DFT results

LAK on r2SCAN geometries predicts that the O atom (of those within 4 Å) whose 1s level changes most at an O vacancy holding two H (charge 0) in amorphous In-Ga-Zn-O (In:Ga:Zn = 4:2:3) (remark: such values missed their lab check; a learned potential made the glass) has a size of the quadrupole coupling C_Q of ¹⁷O (mean over 5 sites) of 3.08 MHz, a size of the quadrupole coupling C_Q of ¹⁷O (lowest of 5 sites) of 1.55 MHz, a size of the quadrupole coupling C_Q of ¹⁷O (highest of 5 sites) of 5.17 MHz and a scatter (1σ) of the size of the quadrupole coupling C_Q of ¹⁷O (over 5 sites) of 1.64 MHz.
LAK on r2SCAN geometries gives a hydroxyl's O at interstitial H (charge -1; with two electrons trapped on metals) in amorphous In-Ga-Zn-O (In:Ga:Zn = 1:3:6) (remark: such values missed their lab check; a learned potential made the glass; some sites may ionize in a larger cell; some sites include a lasting rearrangement of the glass; most sites are probably less stable than at charge +1) a size of the quadrupole coupling C_Q of ¹⁷O (mean over 16 sites) of 5.66 MHz, a size of the quadrupole coupling C_Q of ¹⁷O (lowest of 16 sites) of 4.18 MHz, a size of the quadrupole coupling C_Q of ¹⁷O (highest of 16 sites) of 7.21 MHz, a scatter (1σ) of the size of the quadrupole coupling C_Q of ¹⁷O (over 16 sites) of 0.94 MHz, a size of the quadrupole coupling C_Q of ¹⁷O (mean over the 6 sites where it's bonded to 1 Ga and 2 Zn) of 5.25 MHz and a size of the quadrupole coupling C_Q of ¹⁷O (mean over the 3 sites where it's bonded to 2 Zn) of 5.72 MHz.
HSE06 on r2SCAN geometries predicts that a hydroxyl's O at interstitial H (charge -1; with two electrons trapped on metals) in a-InZnO (In:Zn = 2:1) (remark: such values missed their lab check; a learned potential made the glass; most sites may ionize in a larger cell; some sites aren't minima in HSE06; most sites include a lasting rearrangement of the glass; most sites are probably less stable than at charge +1) has a size of the quadrupole coupling C_Q of ¹⁷O (mean over 8 sites) of 5.38 MHz, a size of the quadrupole coupling C_Q of ¹⁷O (lowest of 8 sites) of 4.54 MHz, a size of the quadrupole coupling C_Q of ¹⁷O (highest of 8 sites) of 6.48 MHz and a scatter (1σ) of the size of the quadrupole coupling C_Q of ¹⁷O (over 8 sites) of 0.80 MHz.
HSE06 on r2SCAN geometries gives a hydroxyl's O at interstitial H (charge -1; with two electrons trapped on metals) in glassy InGaZnO4 (remark: such values missed their lab check; a learned potential made the glass; some sites may ionize in a larger cell; some sites aren't minima in HSE06; most sites include a lasting rearrangement of the glass; most sites are probably less stable than at charge +1) a size of the quadrupole coupling C_Q of ¹⁷O (mean over 63 sites) of 5.76 MHz, a size of the quadrupole coupling C_Q of ¹⁷O (lowest of 63 sites) of 4.00 MHz, a size of the quadrupole coupling C_Q of ¹⁷O (highest of 63 sites) of 7.53 MHz, a scatter (1σ) of the size of the quadrupole coupling C_Q of ¹⁷O (over 63 sites) of 0.85 MHz, a size of the quadrupole coupling C_Q of ¹⁷O (mean over the 4 sites where it's bonded to 2 Ga) of 6.27 MHz and a size of the quadrupole coupling C_Q of ¹⁷O (mean over the 3 sites where it's bonded to 2 Ga and 1 Zn) of 5.23 MHz.
r2SCAN gives the O atom (of those within 4 Å) whose 1s level changes most at an O vacancy (charge +2) in a-InGaO (In:Ga = 2:1) (remark: such values missed their lab check; a learned potential made the glass; some sites aren't minima in HSE06; some sites include a lasting rearrangement of the glass) a size of the quadrupole coupling C_Q of ¹⁷O (mean over 7 sites) of 3.84 MHz, a size of the quadrupole coupling C_Q of ¹⁷O (lowest of 7 sites) of 2.45 MHz, a size of the quadrupole coupling C_Q of ¹⁷O (highest of 7 sites) of 5.99 MHz and a scatter (1σ) of the size of the quadrupole coupling C_Q of ¹⁷O (over 7 sites) of 1.34 MHz.
LAK on r2SCAN geometries predicts that the O atom (of those within 4 Å) whose 1s level changes most at interstitial H (charge -1) in amorphous In-Ga-Zn-O (In:Ga:Zn = 1:2:1) (remark: such values missed their lab check; a learned potential made the glass; most sites include a lasting rearrangement of the glass; most sites probably have a lower form) has a size of the quadrupole coupling C_Q of ¹⁷O (mean over 15 sites) of 3.52 MHz, a size of the quadrupole coupling C_Q of ¹⁷O (lowest of 15 sites) of 2.56 MHz, a size of the quadrupole coupling C_Q of ¹⁷O (highest of 15 sites) of 5.13 MHz and a scatter (1σ) of the size of the quadrupole coupling C_Q of ¹⁷O (over 15 sites) of 0.83 MHz.
LAK on r2SCAN geometries gives a hydroxyl's O at interstitial H (charge -1; with two electrons trapped on metals) in amorphous In-Ga-Zn-O (In:Ga:Zn = 2:1:1) (remark: such values missed their lab check; a learned potential made the glass; most sites may ionize in a larger cell; some sites aren't minima in HSE06; most sites include a lasting rearrangement of the glass; most sites are probably less stable than at charge +1) a size of the quadrupole coupling C_Q of ¹⁷O (mean over 27 sites) of 5.51 MHz, a size of the quadrupole coupling C_Q of ¹⁷O (lowest of 27 sites) of 2.18 MHz, a size of the quadrupole coupling C_Q of ¹⁷O (highest of 27 sites) of 7.27 MHz, a scatter (1σ) of the size of the quadrupole coupling C_Q of ¹⁷O (over 27 sites) of 1.14 MHz, a size of the quadrupole coupling C_Q of ¹⁷O (mean over the 5 sites where it's bonded to 2 In and 1 Zn) of 5.92 MHz and a size of the quadrupole coupling C_Q of ¹⁷O (mean over the 6 sites where it's bonded to 3 In) of 5.36 MHz.
HSE06 on r2SCAN geometries predicts that a hydroxyl's O at interstitial H (charge +1) in a-InZnO (In:Zn = 1:2) (remark: such values missed their lab check; a learned potential made the glass; some sites aren't minima in HSE06; some sites include a lasting rearrangement of the glass) has a size of the quadrupole coupling C_Q of ¹⁷O (mean over 8 sites) of 5.04 MHz, a size of the quadrupole coupling C_Q of ¹⁷O (lowest of 8 sites) of 3.03 MHz, a size of the quadrupole coupling C_Q of ¹⁷O (highest of 8 sites) of 6.75 MHz and a scatter (1σ) of the size of the quadrupole coupling C_Q of ¹⁷O (over 8 sites) of 1.46 MHz.
LAK on r2SCAN geometries predicts that a hydroxyl's O at interstitial H (charge -1; with two electrons trapped on metals) in amorphous In-Ga-Zn-O (In:Ga:Zn = 5:1:6) (remark: such values missed their lab check; a learned potential made the glass; most sites may ionize in a larger cell; some sites aren't minima in HSE06; most sites include a lasting rearrangement of the glass; most sites are probably less stable than at charge +1) has a size of the quadrupole coupling C_Q of ¹⁷O (mean over 16 sites) of 5.50 MHz, a size of the quadrupole coupling C_Q of ¹⁷O (lowest of 16 sites) of 3.11 MHz, a size of the quadrupole coupling C_Q of ¹⁷O (highest of 16 sites) of 7.01 MHz, a scatter (1σ) of the size of the quadrupole coupling C_Q of ¹⁷O (over 16 sites) of 1.15 MHz, a size of the quadrupole coupling C_Q of ¹⁷O (mean over the 4 sites where it's bonded to 2 In and 1 Zn) of 5.51 MHz and a size of the quadrupole coupling C_Q of ¹⁷O (mean over the 5 sites where it's bonded to 1 In and 1 Zn) of 5.68 MHz.
LAK on r2SCAN geometries predicts that a hydroxyl's O at interstitial H (charge +1) in amorphous In-Zn oxide (In:Zn = 5:1) (remark: such values missed their lab check; a learned potential made the glass) has a size of the quadrupole coupling C_Q of ¹⁷O (mean over 8 sites) of 5.16 MHz, a size of the quadrupole coupling C_Q of ¹⁷O (lowest of 8 sites) of 4.54 MHz, a size of the quadrupole coupling C_Q of ¹⁷O (highest of 8 sites) of 6.79 MHz and a scatter (1σ) of the size of the quadrupole coupling C_Q of ¹⁷O (over 8 sites) of 0.84 MHz.
HSE06 on r2SCAN geometries gives a hydroxyl's O at interstitial H (charge -1; with two electrons trapped on metals) in amorphous In-Ga oxide (In:Ga = 1:1) (remark: such values missed their lab check; a learned potential made the glass; some sites may ionize in a larger cell; some sites aren't minima in HSE06; most sites include a lasting rearrangement of the glass; most sites are probably less stable than at charge +1) a size of the quadrupole coupling C_Q of ¹⁷O (mean over the 3 sites where it's bonded to 1 In and 1 Ga) of 6.32 MHz and a size of the quadrupole coupling C_Q of ¹⁷O (mean over the 3 sites where it's bonded to 1 In and 2 Ga) of 4.68 MHz.
r2SCAN gives the O atom (of those within 4 Å) whose 1s level changes most at an O vacancy (charge +2) in a-InGaO (In:Ga = 1:5) (remark: such values missed their lab check; a learned potential made the glass; some sites aren't minima in HSE06; some sites include a lasting rearrangement of the glass) a size of the quadrupole coupling C_Q of ¹⁷O (mean over 8 sites) of 5.23 MHz, a size of the quadrupole coupling C_Q of ¹⁷O (lowest of 8 sites) of 2.90 MHz, a size of the quadrupole coupling C_Q of ¹⁷O (highest of 8 sites) of 7.01 MHz and a scatter (1σ) of the size of the quadrupole coupling C_Q of ¹⁷O (over 8 sites) of 1.54 MHz.